Calculations on oxygen-site sulfur (S_O) (site 7 of 8) in Ti₄La₃CaO₁₂ [Pm] (on 1 of 24 sublattice sites) with DFT (r2SCAN) yield a ΔE_sub of 4.59 eV.
With AM05, we obtain for a neutral La vacancy in LaAgZn2 [Fm-3m] (32-atom cell) a density of states within about 0.4 eV of the Fermi energy of 0.586 states/eV per atom.
Calculations on a sheet of Sb2OSSe [C2/m] (1 layer) with HISS+SOC yield an ionization potential of 5.88 eV.
With hybrid DFT (HSE06), we obtain for Co₂Mn₃Te₆ [R-3] a calculated VBM–CBM gap of 0.00 eV.
Calculations on copper-site cobalt (Co_Cu) in CuBa₂O₄ [I4/mmm] (on 1 of 5 sublattice sites) with DFT-PBEsol yield a density of states within about 0.4 eV of the Fermi energy of 0.576 states/eV per atom, a degree of spin polarisation around EF of -23.88 %, a total magnetic moment per cell of 3.179 μB and a maximum spin magnetic moment on a single atom of 1.651 μB.
With DFT (r2SCAN), we obtain for the (010) surface of ZrRuIn [Cmcm] (11.8 Å film) an average nearest-neighbor distance ⟨dNN⟩ of 2.738 angstrom, a slab thickness d between the centres of the outermost atoms of 9.468 angstrom and a smallest interatomic separation of 2.689 angstrom.
With DFT-PBEsol, we obtain for a (110) slab of AlCoIrTi [P4mm] (10.6 Å slab) a calculated VBM–CBM gap of 0.00 eV.
Calculations on Pt3Pd2 [I4/mmm] with PET-OMat-S (machine-learned potential) yield a frequency of the lowest Γ-point optical mode (negative values denote imaginary frequencies) of 57.56 cm⁻¹.
Calculations on a (001) slab of NiTi₂ [I4/mmm] (14.4 Å slab) with DFT-PBEsol yield a density of states within about 0.2 eV of the Fermi energy of 1.130 states/eV per atom, a degree of spin polarisation around EF of 25.35 % and a maximum spin magnetic moment on a single atom of 0.915 μB.
With DD-r²SCANH, we obtain for Re substituting for Ge in Zr3GeO8 [I-42m] (1 in 4) a calculated electronic gap between occupied and empty levels of 2.394 eV and a total magnetic moment per cell of 1 μB.
Calculations on a (11-20) slab of InZnRhSr [R3m] (8.8 Å slab) with r²SCAN+D3(BJ) yield a surface energy of 1.06 J/m².
With hybrid DFT (HSE06), we obtain for substitutional silver (Ag_Au) in gold (Au) (Ag doping level: 3.7%) a density of states within about 0.4 eV of the Fermi energy of 0.246 states/eV per atom.